DFT results

Zr2Sc4VTe2 [Amm2] / r2SCAN+rVV10 / DOS within ~0.4 eV of EF 0.743 states/eV per atom
Ti3Mo3Al2C4 [P3m1], W(Mo) (site 3 of 3), 1 in 12 / r2SCAN meta-GGA / DOS within ~0.4 eV of EF 0.395 states/eV per atom
Pd2Pt2GeSi3 [Pm] / GGA-PBEsol / DOS within ~0.4 eV of EF 0.258 states/eV per atom / excess enthalpy over a mechanical mixture of Pm Pt4GeSi3 and Pm Pd4GeSi3 -7.998 meV per atom
ThGa2 [P6/mmm], Y(Th), 1 in 8 / GGA-PBEsol (remark: doubtful) / DOS within ~0.4 eV of EF 0.293 states/eV per atom